| Compound | Space group | Case | Functional | Remark | Theoretical Eg [eV] | lab value |
|---|---|---|---|---|---|---|
| Zr₂YCa₃N₆ | - | film with its surfaces parallel to the (010) planes, approximately 10 Å in thickness, {11-20}-oriented in the parent hexagonal frame, strontium in place of the outermost calcium | hybrid DFT (HSE06) | - | 0.00 | - |
| InHg₂AgS₄ | I-42m, No. 121 | - | DFT-PBEsol | - | 0.00 | - |
| ScSrP | P4/nmm, No. 129 | (100) surface plane, 22.9 Å thick film | MS1 | - | 0.00 | - |
| Al₂ZnSiAs₄ | I-42m, No. 121 | - | rVV10 | - | 1.04 | - |
| tin monosulfide | P2₁2₁2₁, No. 19 | (001) surface plane, 19.4 Å thick film | HISS | - | 1.19 | bulk SnS (herzenbergite, Pnma): band gap 1.1 eV (indirect) |
| CuHf₆As₂ | P-62m, No. 189 | (10-10) surface plane, 12.7 Å thick film | DFT (r2SCAN) | - | 0.00 | - |
| RhBr3 | C2/m | sheet, 3 layers | HISS | - | 3.41 | - |
| Sn₄Cu₂Ag | R-3m, No. 166 | - | SOGGA | - | 0.00 | - |
| Al₄Nb₂La | I4/mmm, No. 139 | (100) surface plane, 14.0 Å thick film | r²SCAN+SOC | - | 0.00 | - |
| AgY₂Se | Cmcm, No. 63 | - | DFT (LDA) | - | 0.00 | - |
| barium hexafluoronickelate(IV) | R-3m, No. 166 | (11-20) surface plane, 7.3 Å thick film | HISS+SOC | - | 5.12 | - |
| Sr₄O₃F₂ | C2/m, No. 12 | (110) surface plane, 10.2 Å thick film | hybrid DFT (HSE06) | - | 2.98 | - |
| ZnHgCd₃S₅ | R3m, No. 160 | (11-20) surface plane, 8.1 Å thick film | SOGGA | - | 1.47 | - |
| YbGd2In3 | P-3m1 | - | AM05+U | 4f levels left out | 0.00 | - |
| BaPtGa3 | - | (100) film, about 11 Å thick | DFT (r2SCAN) | - | 0.00 | - |
| Cu₅Ni | P-3m1, No. 164 | (10-10) surface plane, 8.7 Å thick film | HISS | - | 0.00 | - |
| Ga₂AgAu₂Sc | P-3m1, No. 164 | - | hybrid DFT (HSE06) | - | 0.00 | - |
| HfZr5Fe8In2 | C2/m | - | DFT-PBEsol | - | 0.00 | - |
| Ti₄HF₇ | P-43m, No. 215 | - | DFT-PBEsol | - | 0.47 | - |
| Zr4CuAs | P4/mcc | (101) surface, 6.2 Å film | hybrid DFT (HSE06) | - | 0.00 | - |
| AuRh₂La₂ | Cmmm, No. 65 | (110) surface plane, 7.6 Å thick film | HISS | - | 0.00 | - |
| InAg₂Mg | Fm-3m, No. 225 | (110) surface plane, 9.4 Å thick film | DFT (r2SCAN) | - | 0.00 | - |
| In3Se4 | C2/m | (110) surface, 7.6 Å film | DFT-PBEsol | - | 0.00 | In3Se4 (phase not stated): optical gap 0.55 eV (approximate, self-doped n-type) |
| Au₂NiLa | Cmcm, No. 63 | (001) surface plane, 7.5 Å thick film | r²SCAN+rVV10 | - | 0.00 | - |
| GaAg₂PdF₆ | P-1, No. 2 | - | HSE12s | - | 0.00 | - |
| Cs2CeI5Br | Cm | - | hybrid DFT (HSE06) | - | 1.97 | - |
| AuNiTaTi | P4mm, No. 99 | (110) surface plane, 4.5 Å thick film | hybrid DFT (HSE06) | - | 0.00 | - |
| Zn₂CdMg₂Te₅ | I-4m2, No. 119 | (100) surface plane, 8.9 Å thick film | hybrid DFT (HSE06) | - | 2.65 | - |
| Zn₄AgBa₅ | P4/mmm, No. 123 | (110) surface plane, 8.5 Å thick film | hybrid DFT (HSE06) | - | 0.00 | - |
| Nb6WRh | I4/mmm | - | r²SCAN+SOC | - | 0.00 | - |
| ordered Sn₁.₅Si₁.₅N₄ | Imm2, No. 44 | - | DFT-PBEsol | - | 1.48 | - |
| cesium hydrosulfide | I4/m, No. 87 | (101) surface plane, 12.0 Å thick film | hybrid DFT (HSE06) | - | 4.13 | - |